MnFePd2Ni4 in Pmm2 by GGA-PBEsol -> density of states within about 0.4 eV of the Fermi level 0.885 states/eV per atom, spin polarisation near the Fermi level -22.49 %, largest spin moment on one atom 3.366 μB